DFT results

At the DFT (r2SCAN) level, an O vacancy with added 2 H near the interface of Al2O3 on GaN(0001) (4.8 Å into the amorphous Al2O3 from interface 1, the Ga face, (0001), of GaN against Al2O3) (remark: one site in one model; a lower state of another sort isn't counted; a lower structure may be missing; not checked against measurements) shows a passivation reaction energy (negative if exothermic) exchanging atoms with H2 molecules (Fermi level at mid-gap of GaN) of -1.33 eV.